DFT results

r2SCAN+rVV10 predicts that the reaction Hf(NEtMe)4 → C12H31HfN4* + H* (by C-H scission; Hf(NEtMe)4 = tetrakis(ethylmethylamido)hafnium) at a full inhibitor layer of 3-hexyne (bound by hexyne → C6H9* + ½ H2; 3.4 per nm²), less one molecule per cell, on bare W(110) (1.48 nm² cell) has a Bader charge on the reacting W atom in the transition state of 0.20 e, a Bader charge on the reacting C atom in the transition state of -0.30 e and a Bader charge on the reacting H atom in the transition state of -0.23 e. r2SCAN+rVV10 predicts that the reaction MoO2Cl2 → MoO2Cl* + Cl* (dissociative adsorption) on bare (001) surface of monoclinic WO3 (cell cross-section 1.08 nm² parallel to the surface) has a Bader charge on the reacting W atom in the transition state of 3.13 e, a Bader charge on the reacting O atom in the transition state of -1.05 e, a Bader charge on the reacting Mo atom in the transition state of 2.60 e and a Bader charge on the reacting Cl atom in the transition state of -0.60 e.